DFT results

[PBEsol+DMFT] VWS2Se2 in P3m1, #156, neutral Va_S (site 3 of 4), cell size N_atoms = 36: largest local d moment surviving at long times in the paramagnet = 0.694 Bohr magnetons, maximum instantaneous local moment of a d shell = 1.901 Bohr magnetons